At the r²SCAN+rVV10//rev-vdW-DF2 level, CH₃Cl(ads) on Al₃Ta(110) with Al termination (remark: the same calculation in rev-vdW-DF2 missed its lab check on binding energies) shows a harmonic ΔG_ads at 200 °C, 10 Pa of 0.67 eV, a harmonic ΔG_ads at 300 °C, 10 Pa of 0.87 eV and a harmonic ΔG_ads at 400 °C, 10 Pa of 1.07 eV.
At the r²SCAN+rVV10 level, In adatom on free-standing graphene with a divacancy having 4 edge C atoms substituted by N (remark: this method missed its lab check) shows a binding energy at the most stable site, relative to the free atom (positive = bound) of 4.07 eV, a transition-state energy relative to the isolated atom, for passage through the sheet of -2.83 eV, an energy at the most stable site relative to bulk In of -1.43 eV, a ΔETS for passing through the sheet (ref. bulk In) of -0.19 eV, a relative energy of the deepest site (zero: adatom on pristine sheet) of -3.13 eV and an energy change from an adatom on the pristine sheet to the transition state for crossing the sheet of -1.89 eV.
According to RPBE//rev-vdW-DF2, TiSi2-type RuAl₂ (remark: not checked against measurements) has a Gibbs energy of formation, harmonic approximation, 200 °C of -0.655 eV per atom, a Gibbs energy of formation, harmonic approximation, 300 °C of -0.649 eV per atom and a Gibbs energy of formation, harmonic approximation, 400 °C of -0.643 eV per atom.
At the RPBE//ωB97M-V level, the gas-phase reaction Ni(Me-amd)2 → NiH(Me-amd) + CH3NC(CH3)NCH2 (Me-amd: N,N'-dimethylacetamidinate) (remark: the same calculation in ωB97M-V missed its lab check on main-group barriers; the saddle lies below the separated products; a bond opens before this saddle, over an unknown barrier; the products need a change of spin) shows a ΔH‡ at 298 K for one step of 110.1 kJ/mol.
At the HSE06 on r²SCAN geometries level, an O atom (bonded to 1 In and 2 Ga; 3.83 Å from the defect) at interstitial H (charge +1; as a hydroxyl; nearest metals In at 2.7 Å, In at 2.7 Å, Ga at 2.8 Å, In at 2.8 Å and In at 2.9 Å) in a-InGaO (In:Ga = 1:1) (remark: such values missed their lab check; a learned potential made the glass; includes a lasting rearrangement of the glass) shows a C_Q (e²qQ/h) of ¹⁷O of 5.18 MHz.
According to r²SCAN+rVV10, tetragonal (P42/nmc) Hf0.5Zr0.5O2 with Ca on 9.38% of the cation sites and compensating vacancies on 4.69% of the O sites (stress-free, one quasi-random Zr15Hf14Ca3O61 cell) (remark: the tetragonal cell is distorted, and is tetragonal only on average; nearer to cubic than to tetragonal) has an average Bader charge of Ca of 1.60 e, an average Bader charge of Hf of 2.73 e, an average Bader charge of Zr of 2.69 e and an average Bader charge of O of -1.36 e.
At the PBEsol on HSE06 geometries level, a pair made of an oxygen monovacancy and silicon incorporated on the hafnium sublattice in monoclinic hafnium(IV) oxide in No. 14 (charge -1, spin 1/2, on the O site with 3 Hf at a mean 2.08 Å, about C1 symmetry, nucleus: Hf with 7 O at 2.03 to 2.25 Å, 3.41 Å from the atom with the most spin) shows a Voronoi spin population of the atom of 0.011 electrons.
At the PBEsol on r²SCAN geometries level, an extra Cu atom in densified amorphous SiO₂ (in charge state +1, EF = (E_VBM + E_CBM)/2, averaged over the most favourable site per cell) (remark: not checked against measurements; the glass is a bond-switching model) shows a solution energy with respect to elemental bulk Cu of 2.05 eV and a solution energy relative to an isolated Cu atom of -2.02 eV.
At the ωB97M-V//r²SCAN+rVV10 level, the etch step (*Si)2(*SiH)GeH + HCl(g) → (*Si)2GeHCl + *SiH2 (HCl breaking the Ge-Si dimer bond) on Si₀.₅Ge₀.₅(100) 2×1 with a single H bonded to each dimer atom (bonded neighbors of one Ge in the initial state: H (1.54 Å), Si (2.40 Å), Si (2.41 Å), Si (2.44 Å), lateral cell area 1.22 nm²) (remark: not checked against measurements; one random arrangement of the alloy) shows an adsorption energy E_ads prior to reaction, with negative values for exothermic adsorption of -0.16 eV and a reaction energy referenced to the separated reactants of -0.68 eV.
At the ωB97M-V//r²SCAN+rVV10 level, the etch step *TiCl3 + HCl(g) → *TiCl3-Cl + H (on 1 O) (HCl splitting its H-Cl bond; once the site has reacted with 3 HCl) on pristine (101) facet of anatase TiO₂ (cell area 1.16 nm²) (remark: not checked against measurements; a higher saddle may lie on the way; a lower path may exist; other bonds change too; the product isn't quite the equation's; the saddle covers only a later part of the step; the saddle covers only part of the step; the saddle may be that of another motion) shows a reverse barrier of 0.59 eV.
According to r2SCAN, an In atom (bonded to 5 O; 2.66 Å from the defect) at an O vacancy (charge +2; the missing O was bonded to 4 In; nearest metals In at 2.1 Å, In at 2.5 Å, In at 2.6 Å, In at 2.7 Å and Zn at 3.6 Å) in In-Ga-Zn oxide (amorphous, 2:1:1 metal atomic ratio) (remark: not checked against measurements; a learned potential made the glass; without the cell's charged background, about 0.2 eV higher per unit of positive charge; with the core hole its sign may differ) has an initial-state In 1s core-level shift (CLS) from the mean In binding energy in the defect-free film of 0.28 eV and an initial-state In 1s core-level binding energy shift relative to the same atom in the defect-free structure of 0.71 eV.
According to r²SCAN-D4//PBE0-D3(BJ), gaseous [MoEt4]2 (remark: a ground state's spin is unsure) has an energy of the quintet relative to the singlet of 0.2 kJ/mol.
At the r²SCAN+rVV10 level, a C atom (bonded to 3 H and Al; one of 2 alike) of intact adsorbed AlMe2(OiPr) on pristine TiN(100) (adsorbate coverage of 0.86 per nm²) shows a minimum C–H bond length of 1.09 Å, a longest C–H bond length of 1.10 Å, a r(C-Al) of 1.98 Å and a height above the topmost non-hydrogen atom of the adsorbate-free surface of 2.8 Å.
According to transition-state theory on rev-vdW-DF2//r²SCAN+rVV10, the reaction NH3(g) + CH3* → NH2* + CH4(g) (exchange with a surface group; the molecule's H atom bonds to the surface group's C atom, and the rest of the molecule stays on the surface) at a surface Ga atom on biaxially strained GaN(10-10) (+3.0% in plane, otherwise clean) (H on an adjacent N, 1.40 nm² surface cell) (remark: not checked against measurements) has a log10 r (r in s⁻¹ per free site), from the gas phase at 1 Torr and 700 °C of 1.7, a log10 r (r in s⁻¹ per free site), from the gas phase at 1 Torr and 900 °C of 1.8, a log10 r (r in s⁻¹ per free site), from the gas phase at 1 Torr and 1100 °C of 2.0, a base-10 logarithm of the rate constant (s⁻¹) at 700 °C, with the adsorbed state as the initial state of 6.1, a base-10 logarithm of the rate constant (s⁻¹) at 900 °C, with the adsorbed state as the initial state of 7.4 and a base-10 logarithm of the rate constant (s⁻¹) at 1100 °C, with the adsorbed state as the initial state of 8.3.
According to r²SCAN+rVV10, boron-doped phosphorene, boron on the phosphorus site, free-standing monolayer (remark: not checked against measurements) has a formation energy when neutral (from α-B and black P) of 0.70 eV and a formation energy when neutral (with P from the monolayer itself and the rest from the elements) of 0.79 eV.
According to ωB97X-D3(BJ), gaseous FeBr2(CO)⁻ (quartet, anion of: dibromo(carbonyl)iron) has an E_ZPE of 0.241 eV, a min. harmonic vib. freq. of 46 cm-1 and a highest normal-mode frequency (harmonic) of 2032 cm-1.